Formula  Space group  Case  Theory  Remark  Result
cobalt metal  P6₃/mmc  close-packed step edges (alternating A/B) on the (0001) face, unreconstructed, one layer high, from the vicinal (0 1 -1 10) surface with terraces 10.6 Å wide, mean of two alternating steps  LDA on rescaled PBEsol geometries  the same calculation in r2SCAN+rVV10 missed its lab check  step energy per repeat unit along the edge 505 meV; E_step per unit length 207.6 meV/Å
wolfram  Im3̄m  ledge along [01̄1] characteristic of vicinal planes tilted towards (100) from the (211) face, unreconstructed, one layer high, from the vicinal (12 5 5) surface with terraces 15.5 Å wide  LDA on rescaled PBEsol geometries  the same calculation in r2SCAN+rVV10 missed its lab check; depends on the convention for the terraces' area, here their perpendicular projection  step energy per repeat unit along the edge 670 meV; E_step per unit length 150.8 meV/Å
Ir  Fm-3m  step along [1-12] on the (110) surface, unreconstructed, one layer high, from the vicinal (11 9 -1) surface with terraces 11.1 Å wide  PBEsol  the same calculation in r2SCAN+rVV10 missed its lab check; not converged with the slab's thickness or the k-mesh  step energy per repeat unit along the edge 246 meV; E_step per unit length 52.4 meV/Å
titanium(III) nitride  Fm3̄m  close-packed A-type step (square microfacet) on the Ti-terminated (111) surface, unreconstructed, one layer high, from the vicinal (113) surface with terraces 4.3 Å wide, second lowest-energy edge termination in PBEsol at midway chemical potentials, whose least coordinated atom is Ti with 3 neighbours, with 0.33 more N atoms per period than the crystal and its terraces would have  LDA on rescaled PBEsol geometries  the same calculation in r2SCAN+rVV10 missed its lab check; the unreconstructed terrace may be unstable against steps  step-edge formation energy per repeat (Δμ at the centre of the window between the elemental limits) -406 meV; step energy per unit length at chemical potentials midway between the pure-element limits -137.4 meV/Å; step energy per repeat unit under Ti-rich conditions (Δμ_Ti = 0 relative to elemental Ti) 320 meV; step energy per repeat unit under N-rich conditions (Δμ_N = 0 relative to elemental N) -1132 meV